Calculated properties

* Hf1 O8 Zr3 (P-4m2): mBJ calculated band gap 5.08 eV
* Fe3C (iron carbide) (Pnma), (100) biaxial strain, ε = +0.75%: PBEsol (remark: doubtful) out-of-plane strain normal to (100) -0.604 %
* Fe3 In1 Rh4 (Pmmm): PBEsol total magnetic moment per atom 1.57 μ_B/atom
* Br1 N1 W1, freestanding sheet: RPBE calculated band gap 0.00 eV
* Ge3Si7 (R3m): PET-OMat-S (machine-learned potential) V/N 21.3 Å³/atom
* As1 I4 Tl1 (Cmmm), constrained to the TlSbI4 lattice: PBEsol (remark: doubtful) average high-frequency dielectric constant 8.021
* O8 Ta3 Ti1 (P2/m): PBEsol V/N 11.4 Å³/atom
* Co9 Ta1 Ti1 W1 (P4mm): MACE-MPA-0 (machine-learned potential) (remark: without LO-TO splitting) highest phonon wavenumber at q = 0 (without LO–TO splitting) 274 cm-1
* Ga3 In9 S5 Se6 Te1 (P31m): PBEsol+D3(BJ) directionally averaged hole effective mass (harmonic mean) 0.188 m0
* Co1 Cu1 Te4 (P21/c), (001) biaxial strain, ε = +3%: LDA density of electronic states g(E) within roughly 0.4 eV on either side of the Fermi level 0.454 states/eV per atom, elastic strain energy 22.02 meV/atom, average in-plane stress (tensile positive) 5.211 GPa
* S3 Se3 W2 Zr1, freestanding sheet: vdW-DF (remark: doubtful) CBM depth below vacuum 5.47 eV
* Ge1 Mg1 Na2 O4 (Pmm2), constrained to the Na2CdGeO4 lattice: PBEsol ⟨dNN⟩ 2.069 angstrom, average distance from the Mg site to its 6 nearest neighbors 2.137 angstrom